Computed values

| formula | system | method | remark | integrated IR absorption intensity per cell, polarised along the surface normal [km/mol] |
|---|---|---|---|---|
| (101) surface of α-cristobalite SiO2 with 4.9 Q³ silanols/nm² | band of the Si-O stretch of OH bonded to Si (mixed with the bend of OH bonded to Si; motion of the slab's own bonds; the higher in wavenumber of 2 such; one mode per cell) at the reacting site after the step O-Hf(C5H5)(NMe2)2* → O-HfH(C5H5)(NMe2)* + MeN=CH2 (earlier: HfCp(NMe2)3 binds at O-H and loses NMe2 as HNMe2), A_cell = 1.6 nm² | r2SCAN+rVV10 | not checked against measurements; the product may have lower forms | 5.7 |
| bare Si(001) slab with the (2×1) reconstruction | band of the Ge-C stretch of CH3 bonded to Ge (mixed with the twist of GeH2 bonded to C and Si; 2 modes per cell) at the reacting site after the step GeH3CH3(g) → GeH2CH3* + H* (at the two atoms of one dimer (bare Si and bare Si)), A_cell = 2.4 nm² | r2SCAN+rVV10 | not checked against measurements; the product may have lower forms | 8.6 |